hafnon (HfSiO$_4$), P–H defect pair (P$_\text{Si}$–H$_\text{i}$), charge-state-specific ground-state geometry
functional: HSE06
remark: not checked against measurements
lowest principal value of the elastic dipole (positive if it expands the crystal) (charge 0): -3.9 eV
middle principal value of the elastic dipole (positive if it expands the crystal) (charge 0): 0.7 eV
highest principal value of the elastic dipole (positive if it expands the crystal) (charge 0): 3.9 eV

a Si dangling bond (backed by three O) with added F near the interface of SiO2 on the polar faces of 4H-SiC, 4.6 Å into the amorphous SiO2 from interface 1, the Si face, (0001), of 4H-SiC against SiO2
functional: HSE06
remark: one site in one model
net spin moment (charge state 0): 0.00 μB
length of the F atom's shortest bond, to Si (charge state 0): 1.568 Å
intrinsic atomic orbital (IAO) charge of the F atom (charge state 0): -0.53 e

reaction TaCl5(g) + 2 SiCl4(g) + 13/2 H2(g) → TaSi2(s) + 13 HCl(g)
functional: CCSD(T) with measured sublimation enthalpies and rev-vdW-DF2's formation energy of the solid
reaction enthalpy at 298 K: 7.75 eV

wurtzite AlN with Mg on 4.17% of the cation sites and O on 4.17% of the anion sites, zero pressure, one Al$_{46}$Mg$_2$N$_{46}$O$_2$ SQS
functional: HSE06
remark: the same calculation in r2SCAN+rVV10 missed its lab check
optical permittivity perpendicular to c: 4.08
optical permittivity along c: 4.25

V_O + 2H defect complex in low-density amorphous InGaZnO$_4$ (4.75 g cm⁻³), site-averaged
functional: DD-PBE0
remark: a learned potential made the glass; not checked against measurements
lowest single-hop barrier (charge 0, H moves among the metals): 0.69 eV

HfSi$_2$ (Cmcm, No. 63), Hf self-interstitial (Hf$_\text{i}$)
functional: PBEsol + dilute-defect thermodynamics
remark: not checked against measurements
effective formation energy at low temperature (stoichiometric crystal): 6.40 eV

the gas-phase dissociation ZnEt2(py)⁺ → ZnEt(py) + C2H5⁺, py: pyridine
functional: ωB97M-V//ωB97X-D3(BJ)
remark: not checked against measurements
dissociation energy at 0 K: 3.85 eV

Si-H bond cleavage in SiH$_2$(GeH$_3$)-H (SiGe cluster model) by aqueous OH⁻, 3 extra explicit H2O, [etchant] = 1 M, associative pathway
functional: ωB97M-V/SMD//B3LYP-D4
remark: this method missed its lab check
Gibbs energy of the reactant complex relative to the separated reactants (25 °C): 29.3 kJ/mol
Gibbs energy of the first transition state relative to the separated reactants (Si-O forms, 25 °C): 52.7 kJ/mol
Gibbs energy of the first intermediate relative to the separated reactants (adduct, 25 °C): 22.0 kJ/mol
Gibbs energy of the second transition state relative to the separated reactants (Si-H breaks, 25 °C): 67.8 kJ/mol
Gibbs energy of the second intermediate relative to the separated reactants (with the bond broken and a new group on the center, 25 °C): 54.0 kJ/mol
Gibbs energy of the product complex relative to the separated reactants (25 °C): -61.3 kJ/mol

electron-induced dipolar dissociation of gaseous PdOCl into O⁻ and PdCl⁺
functional: B2GP-PLYP-D3(BJ)//ωB97X-D3(BJ)
remark: not checked against measurements
thermochemical threshold energy at 0 K: 10.84 eV

gas-phase reaction Pt(CO)3(PEt3) → Pt(CO)3 + PEt3
functional: a collision-limit estimate on PBE0-D3(BJ)
remark: not checked against measurements
log10 of an upper bound on the high-pressure rate constant in s⁻¹ (200 °C): 4.5
log10 of an upper bound on the high-pressure rate constant in s⁻¹ (300 °C): 7.1
log10 of an upper bound on the high-pressure rate constant in s⁻¹ (400 °C): 8.9

pair of neutral Ru and Hg atoms in vacuum, lowest-energy state found, classical scattering from the repulsive branch, as a function of c.m. collision energy
functional: scalar-relativistic MP2
remark: not checked against measurements
momentum-transfer cross section (at 100 eV): 5.48 Å²

N vacancy near the Si$_3$N$_4$/polar-GaN interfaces, 6.0 Å into the GaN from interface 2, the N face, (000-1), of GaN against Si3N4, total charge +2, reaction: H in the N vacancy → the vacancy + H on a nearby anion
functional: HISS
remark: one path at one site in one model; the products have a lower arrangement; not checked against measurements
reverse barrier: 1.38 eV
reaction energy (final less initial state): 1.25 eV

reaction cyclo[C(CH3)(SiH3)CHCHCHCH]* → (MeCp)* + SiH3* on Sc/Si-terminated ScSi(010) (axes c < a < b)
functional: rev-vdW-DF2
remark: the program warned about an electronic state; it probably has a faster way to split
C-Si distance in the transition state (breaking bond): 2.53 Å
magnitude of the transition state's imaginary frequency (rigid slab): 177 cm-1
net Bader charge on the adsorbate in the transition state: -1.22 e
zero-point correction to the forward barrier: -0.03 eV

Mo(OH)Cl$_4$ adsorbed on the Si-terminated (112) surface of tetragonal MoSi$_2$
functional: RPBE//rev-vdW-DF2
remark: the same calculation in rev-vdW-DF2 missed its lab check
formation energy (against Mo(s), HCl(g), H2O(g) and H2(g)): -2.48 eV

wurtzite AlN, Ge on the N site (Ge$_\text{N}$), charge +1, spin 1, about Cs symmetry, nucleus: Al with 3 N at 1.86 to 1.88 Å and 1 Ge at 2.28 Å, 2.28 Å from the atom with the most spin
functional: PBEsol on HSE06 geometries
net spin on the atom (in its Voronoi cell): 0.059 electrons

bare alpha-Al$_2$O$_3$ (0001), Cl atom (bonded to Al of the surface) of reacted SiHCl3 (split into Cl2HSi (on Al and O) and Cl (on Al)), adsorbate coverage of 0.73 per nm²
functional: PBEsol ΔSCF on r2SCAN+rVV10 geometries
remark: not checked against measurements; other products may be lower
core-level Cl 2p3/2 binding-energy shift (relative to Cl bonded to Si in gaseous SiHCl3): -3.01 eV

Int2 (GaCl$_2$(H$_2$O)-PH$_2$ + H$_3$PO$_4$, Ga–P cleavage, GaP cluster model, aq.), 3 further explicit waters, etchant at 1 mol/L, a path on which the metal first binds the new group; at this point: with the bond whole and a new group other than water on the metal
functional: ωB97M-V/SMD//B3LYP-D4
Ga-P Wiberg bond order (bond to the leaving group): 0.71
intrinsic atomic orbital charge on the central Ga: 0.87 e
intrinsic atomic orbital charge on the leaving P: 0.34 e

lone copper adatom at an A step on Cu(111) whose edge has magnesium in every second site
functional: transition-state theory on PBEsol with r2SCAN+rVV10's prefactor
remark: the same calculation in r2SCAN+rVV10 missed its lab check on barriers; the adatom is metastable, as it's lower once it enters or rearranges the surface; the added element's arrangement is assumed; the prefactor is assumed, and may be tenfold off
rate per path of descending the step by exchange (25 °C): 1.8e+07 s⁻¹
rate per path of descending the step by exchange (100 °C): 1.9e+08 s⁻¹
rate per path of descending the step by exchange (250 °C): 2.7e+09 s⁻¹
rate per path of descending the step by exchange (400 °C): 1.2e+10 s⁻¹

Ba-substituted perovskite SrTiO$_3$ (4 Ba on Sr sites per 8 formula units), one quasi-random cell, (001) film at -2% biaxial strain, space group P42mc
functional: r2SCAN+rVV10
remark: not checked against measurements; for one orientation of the dopants
calculated band gap: 2.30 eV

addition reaction MoO$_2$I$_2$ + H$_2$O → MoO(OH)$_2$I$_2$ in the gas phase
functional: ωB97X-D3(BJ)
activation entropy at 298 K and 1 bar (from separated reactants, singlet path): -152.3 J/(mol K)
zero-point contribution to the activation enthalpy (from separated reactants, singlet path): -0.6 kJ/mol

amorphous Ga-Zn-O with Ga:Zn = 1:2, O atom (bonded to 3 Zn at 1.88 to 1.90 Å), pristine, quenched model 1
functional: HSE06 on r2SCAN geometries
remark: such values missed their lab check; a learned potential made the glass
quadrupole coupling C_Q of ¹⁷O: 4.09 MHz

dissociation of SiIN(C(CH$_3$)(NCH(CH$_3$)$_2$))(CH(CH$_3$)$_2$)* into SiN(C(CH$_3$)(NCH(CH$_3$)$_2$))(CH(CH$_3$)$_2$)* and I* on Ni-terminated δ-Ni$_2$Si(100) (b < a < c setting)
functional: RPBE//rev-vdW-DF2
remark: the barrier may be too low, as DFT didn't follow the whole path
activation barrier from the adsorbed reactant: 0.01 eV

gaseous MoO2
functional: ωB97M-V//PBE0-D3(BJ)
ground-state spin multiplicity: 3

bare Mo(110) vs. AlN(0001) with every outermost Al atom capped, NH$_2$:NH$_3$ = 3:1, initial uptake of MoO2Cl2 after the inhibitor 3-hexyne (100 Pa; a full layer wherever it stays), precursor partial pressure 10 Pa
functional: transition-state theory on rev-vdW-DF2//r2SCAN+rVV10 (no better than guessing on published processes)
remark: this method missed its lab check on sticking probabilities; first steps on ideal surfaces, not a film's selectivity; the limits are for a further step that takes 1 s or no time; this approach missed its lab check on selectivity; uptake on AlN is rough; uptake on Mo(110) is rough
lower limit of log10 of the uptake rate on Mo(110) over that on AlN (250 °C): -3.8
lower limit of log10 of the uptake rate on Mo(110) over that on AlN (400 °C): -2.7
lower limit of log10 of the uptake rate on Mo(110) over that on AlN (550 °C): -2.0
upper limit of log10 of the uptake rate on Mo(110) over that on AlN (250 °C): -0.6
upper limit of log10 of the uptake rate on Mo(110) over that on AlN (400 °C): -0.3
upper limit of log10 of the uptake rate on Mo(110) over that on AlN (550 °C): 0.0